DFT results

Task: estimate the RPBE result for Mo self-diffusion along the coincidence interface of Mo(110) with bcc Ta(110) (commensurate 9:8 supercell, rotated 19.5°, with Ta strained 1.1%/1.1%) (remark: the same calculation in r2SCAN missed its lab check; an idealized interface; metastable, as the host can rebuild around the defect; an atom of the conductor has entered the other material).
Answer: V_Mo migration barrier along [1̄11] 2.52 eV and V_Mo migration barrier along [11̄2] 2.52 eV